Calculations on a Si atom (in Cl2Si; bonded to 2 Cl, and to O and Si of the surface) of reacted SiCl2 (turned into Cl2HOSi (with OH from the slab, on Si)) on Si(100)(2×1) with 0.5 ML OH and 0.5 ML H paired on each dimer, with OH confined to one side of the row (coverage 0.85 × 10¹⁴ cm⁻²) with PBEsol ΔSCF on r2SCAN+rVV10 geometries (remark: its lab check passed, but had no case like this; the surface is metastable, as it has a lower form; other products may be lower) yield a Si 2p3/2 BE (vs. E$_{vac}$ of the adsorbate-free surface, one-point calibration to experiment) of 106.36 eV and a ΔE$_{B}$(Si 2p3/2) relative to the substrate line of 2.65 eV.

With DD-PBE0 on HSE06 geometries, we obtain for B on Ga's site next to interstitial F in wurtzite GaN (space group P63mc) (charge 0, spin 1/2, about Cs symmetry, nucleus: Ga with 4 N at 1.92 to 1.95 Å, 1.92 Å from the atom with the most spin) a C$_{Q}$(⁶⁹Ga) of 26.0 MHz and a N↑ − N↓ in the atom's Voronoi cell of 0.006 electrons.

With rev-vdW-DF2//r2SCAN+rVV10, we obtain for the reaction O-AlEt2* + O3 → O-AlEt(CH2CH2-OOOH)* (oxidant's insertion; following O-H* + AlEt3 → O-AlEt2* + C2H6; the grafted Al is bonded to one O and one OH of the surface) on hydroxylated α-Al2O3(0001), with 15.3 bridging OH per nm² (1.37 nm² cell) (remark: not checked against measurements; a barrierless path may exist; a lower path may exist; one determinant describes ozone poorly) an E$_{TS}$ relative to separated reactants of -0.32 eV and a barrier for the reverse reaction of 1.74 eV.

With DD-PBE0 on HSE06 geometries, we obtain for N on O's site next to N on O's site in HfO2 (space group Pca21) (charge +1, spin 1/2, on the O site with 3 Hf at a mean 2.10 Å and the O site with 3 Hf at a mean 2.10 Å, about C1 symmetry, nucleus: O with 4 Hf at 2.14 to 2.25 Å, 3.0 Å from the atom with the most spin) (remark: the electron may be partly the host's own) an a$_{iso}$(¹⁷O) of -4.11 MHz, an axial component of the ¹⁷O hyperfine tensor, (A∥ − A$_{iso}$)/2 of -1.26 MHz, an oxygen-17 quadrupole coupling constant (QCC) of -1.19 MHz and a N↑ − N↓ in the atom's Voronoi cell of 0.008 electrons.

Calculations on ZrO$_{2}$ (polar orthorhombic, No. 29) doped with Sc on 6.25% of cation sites and Cl on 3.12% of anion sites (σ = 0, single SQS configuration, Zr$_{30}$Sc$_{2}$O$_{62}$Cl$_{2}$) with PBEsol (remark: not checked against measurements) yield a calculated energy band gap (counting any defect levels) of 3.75 eV.

With HSE06 ΔSCF on r2SCAN+rVV10 geometries, we obtain for an O atom (bonded to Si and Ge of the surface) of reacted RuO4 (split into O2Ru (on Ge and Si), O (on Si) and O (on Ge and Si)) on Si0.5Ge0.5(100), with OH on each dimer's Si and H on its Ge, on alternate sides of the row (coverage 0.82 per nm²) (remark: its lab check passed, but had no case like this; one random arrangement of the alloy; other products may be lower) an O 1s BE (vs. E$_{vac}$ of the adsorbate-free surface, one-point calibration to experiment) of 534.89 eV.

Calculations on the aqueous oxidation of the Si-Sb bond of SiH2(OH)-SbH2 (a cluster model of antimony-doped silicon) by H2O2 with HCl (+3 explicit H2O, [etchant] = 1 mol/L, preassociated, alternative to the lowest path, stepwise oxidation) with ωB97M-V/C-PCM//B3LYP-D4 (remark: this method missed its lab check; rough, as a constrained structure stands in for a saddle; probably too high, as this functional overestimates saddles with a long O-O bond) yield an activation free energy at 25 °C (largest rise from the reactants or any earlier minimum) of 98.4 kJ/mol.

With rev-vdW-DF2//r2SCAN+rVV10, we obtain for HfCp(NMe2)3 adsorbed on fluorinated bixbyite Y2O3(111), with 3.1 bridging F per nm² (undissociated, 0.52 molecules/nm²) (remark: not checked against measurements) an adsorption energy (negative if bound) of -1.39 eV.

With r²SCAN, we obtain for β-phase Ga$_{2}$O$_{3}$ (C2/m) doped on Ga sites to Ti/(Ti + Ga) = 1.67 at.% (6.3×10²⁰ Ti atoms/cm³) (periodic neutral impurity centers, 6 O in the first coordination shell, pristine r2SCAN lattice vectors, non-SOC calculation) (remark: not checked against measurements; dopant states pin the Fermi level, so the carrier count is an estimate) a ⟨E⟩ − E$_{VBM}$ of the lowest minority-spin Ti d conduction-band level of 4.95 eV, a lowest minority-spin conduction-band Ti d level, bottom relative to E$_{VBM}$ of 4.76 eV, a maximum energy of the lowest minority-spin Ti d-like conduction-band resonance above E$_{VBM}$ of 5.07 eV, a filling of the lowest minority-spin Ti d level in the conduction band of 0.0 % and a localisation on the Ti atom of the lowest minority-spin Ti d band in the conduction band of 72 %.

With DD-RSH-CAM, we obtain for a Ga atom occupying a Cd lattice site (Ga$_{Cd}$) in zinc-blende cadmium telluride (remark: spin-orbit coupling matters here, and is left out; a lower state may be missing; a charge may not be stable; this method missed its lab check) a (+/−) charge transition level above the VBM of 1.95 eV and a (+/−) charge transition level below the CBM of 0.02 eV.

With HSE06-D3(BJ)//r2SCAN+rVV10, we obtain for the reaction AsH3(g) + CH3* → AsH2* + CH4(g) (exchange with a surface group; the molecule's H atom bonds to the surface group's C atom, and the rest of the molecule stays on the surface) at a surface Ga atom on otherwise bare GaP(110) surface (with H bonded to a neighboring P, cell area 1.25 nm²) (remark: its k-points omit Γ, so the gap may be too wide) a calculated HOMO–LUMO gap of the thin slab before reaction (including surface states) of 2.38 eV, a highest occupied orbital energy E$_{HOMO}$ of the unreacted slab (vacuum level at zero) of -5.88 eV, an energy of the slab's lowest unoccupied state relative to the vacuum level before reaction of -3.49 eV, a calculated E$_{gap}$ (thin slab, incl. surface states, TS) of 2.48 eV, a calculated thin-slab band gap including surface states after the reaction and removal of any gaseous product of 2.35 eV and a highest occupied level of the slab relative to the vacuum level after the reaction and removal of any gaseous product of -5.99 eV.

With r2SCAN molecular dynamics, we obtain for the recoil ejection of Nb from the surface of adsorbate-free Nb(100) (outermost niobium atom, bonded to 9 Nb neighbors in the surface, launched outward along the normal with 7.7 eV, 0.87 nm² surface cell at 0 K, one trajectory) a force pulling the Nb atom back toward the surface at 14.4 fs of 2.17 eV/Å, a force pulling the Nb atom back toward the surface at 26.64 fs of 2.67 eV/Å, a force pulling the Nb atom back toward the surface at 43.04 fs of 2.60 eV/Å, a force pulling the Nb atom back toward the surface at 62.16 fs of 2.20 eV/Å, a force pulling the Nb atom back toward the surface at 80.99 fs of 1.79 eV/Å and a force pulling the Nb atom back toward the surface at 108.39 fs of 1.24 eV/Å.

With PW6B95-D3(BJ)//ωB97X-D3(BJ), we obtain for the precursor complex for the gas-phase RhH(CO)$_{4}$ + SiHCl → Rh(SiH$_{2}$Cl)(CO)$_{4}$ insertion (singlet spin state) (remark: not checked against measurements) an enthalpy minus the summed enthalpies of the isolated reactants, all at 298 K of -40.1 kJ/mol.

With HISS, we obtain for an N-vacancy center plus extra F in the near-interface region of the Si$_{3}$N$_{4}$/Si(001) structure (0.3 Å into the a-Si$_{3}$N$_{4}$ from interface 1) (remark: one site in one model; the defect moves or rebonds away from this site; includes a wider rearrangement of the stack; the same calculation in HSE06 missed its lab check) an energy of the +2/+1 charge transition level above the valence-band maximum of silicon of 0.58 eV.

With r2SCAN+rVV10, we obtain for a short-circuited Mo(110)/ZrO$_{2}$(001)/Mo(110) capacitor with a polar Pca2_1 film (8 cation planes thick, bcc Mo strained to fit the film, abrupt single-domain model, polarization counted from cubic fluorite, with 1 O removed for each outermost cation at its top interface, polarized toward the top interface, planes counted from the interface that the polarization points away from) (remark: not checked against measurements) a layer-resolved density of states at E$_{F}$ for cation layer 1 of 0.10 per eV per cation, a layer-resolved density of states at E$_{F}$ for cation layer 2 of 0.0074 per eV per cation, a layer-resolved density of states at E$_{F}$ for cation layer 3 of 0.00047 per eV per cation, a layer-resolved density of states at E$_{F}$ for cation layer 4 of 0.00011 per eV per cation, a layer-resolved density of states at E$_{F}$ for cation layer 5 of 0.00055 per eV per cation and a layer-resolved density of states at E$_{F}$ for cation layer 6 of 0.0069 per eV per cation.

Calculations on the band of the in-plane vibration of H bonded to three Ru (the lower in wavenumber of 2 such; one mode per cell) at the reacting site after the step C5H5* → C5H4* + H* (earlier: Cp is adsorbed alone) on bare ruthenium (0001) substrate (cell area 1.0 nm²) with PBEsol (remark: such values missed their lab check in r2SCAN+rVV10; the product may have lower forms) yield a harmonic wavenumber of 762 cm⁻¹.

With rev-vdW-DF2, we obtain for CoH(PF$_{3}$)$_{4}$_ad on the CoSi(100) facet terminated by both Co and Si and already bearing P adatoms at an areal density of 5.1 nm⁻² (surface cell area 1.56 nm²) (remark: this method missed its lab check on clean surfaces) an adsorption energy E$_{ads}$ (negative = bound) of -0.55 eV and a change in adsorption energy relative to the clean surface (positive = weaker binding) of 0.17 eV.

Calculations on gaseous Co(SiH3)(CO)4 (name: tetracarbonyl(silyl)cobalt) with binary-encounter-Bethe (BEB) theory on Hartree-Fock orbitals with an ωB97M-V threshold (remark: not checked against measurements; its ionization threshold is unsure) yield a 12 eV total electron ionisation (EI) cross-section of 0.741 Å² and a 15 eV total electron ionisation (EI) cross-section of 1.77 Å².

With r2SCAN+rVV10, we obtain for the etch step (*O)3SiF + ClF3(g) → (*O)2SiF2 + *OClF2 (ClF3 breaking the Si-O back bond) on amorphous SiO2 with 4.1 F per nm² (at the Si that starts bonded to F at 1.56, O at 1.61, O at 1.62 and O at 1.64 Å, whose 1.64 Å bond breaks, 1.45 nm² cell) (remark: one patch of a glass that a learned potential made; one site of one small amorphous model; the surface is metastable, as it has a lower form; charges from the smooth valence density) a Bader charge on the reacting O in the TS of -1.37 e, a Bader charge on the reacting Si in the TS of 3.28 e, a Bader charge on the reacting Cl in the TS of 1.25 e and a Bader charge on the reacting F in the TS of -0.74 e.

Calculations on interstitial S (S$_{i}$) diffusion in Ni$_{3}$Al (trinickel aluminide) (space group #221) with PBEsol on rescaled r2SCAN geometries (remark: not checked against measurements; run without spin, though r2SCAN would give the crystal moments) yield a 3D migration energy barrier E$_{m}$ without zero-point correction of 1.89 eV and an E$_{m}$ for 3D diffusion (incl. r2SCAN ZPE) of 1.86 eV.

With transition-state theory with Eckart tunneling on ωB97M-V//ωB97X-D3(BJ), we obtain for the reaction of TaCl$_{5}$ with CH$_{3}$CH$_{2}$OH to form Ta(CH$_{3}$CH$_{2}$O)Cl$_{4}$ and HCl in the gas phase (remark: this method missed its lab check on rates; overstated, as the saddle lies below the reactants) a decadic logarithm of the reaction rate constant in cm³ per molecule per second at 100 °C in the high-pressure limit of -12.9, a decadic logarithm of the reaction rate constant in cm³ per molecule per second at 200 °C in the high-pressure limit of -13.2, a decadic logarithm of the reaction rate constant in cm³ per molecule per second at 300 °C in the high-pressure limit of -13.4 and a decadic logarithm of the reaction rate constant in cm³ per molecule per second at 400 °C in the high-pressure limit of -13.5.

With binary-encounter-Bethe (BEB) theory on G0W0 levels//ωB97X-D3(BJ), we obtain for gaseous SnMe2F2 (name: difluorodimethyltin) (remark: this method missed its lab check) a maximum total electron-impact ionization cross section of 11.7 Å².

Calculations on diamond(100)-(2×1), with one H on each dimer atom, after replacing 4.0 H per nm² by F (1.01 nm² cell) with r2SCAN+rVV10 (remark: from a provisional projection) yield a mean F-C ICOHP for added F bonded to 1 C of -11.34 eV and a ⟨ICOBI⟩(F–C), added F, CN_C = 1 of 0.84.

With r2SCAN+rVV10, we obtain for zinc blende AlN co-doped with 4.17% Sr and 4.17% Zr on the cation sites (σ = 0, single SQS configuration, Al$_{44}$Sr$_{2}$Zr$_{2}$N$_{48}$) a cell volume normalized per cation site of 21.84 Å³.